At the DFT-r2SCAN level, La2MgPt3Ga4 (P-4m2) shows a gallium 4s occupation number per atom of 1.2, a barycentre of the filled part of the Ga 4s band referenced to the Fermi energy of -6.57 eV, a gallium 4p occupation number per atom of 2.3 and a barycentre of the filled part of the Ga 4p band referenced to the Fermi energy of -2.76 eV.